Calculated properties

* w-AlN, Ca dopant on an Al site adjacent to a Ga dopant on an Al site, charge +1, spin 1, about C1 symmetry, nucleus: Al with 4 N at 1.85 to 1.90 Å, 1.9 Å from the atom with the most spin: r2SCAN on HSE06 geometries (remark: the isotropic part lacks core polarization) ²⁷Al isotropic hyperfine coupling constant -13.4 MHz, ²⁷Al anisotropic hyperfine constant b (A∥ = a + 2b) 0.29 MHz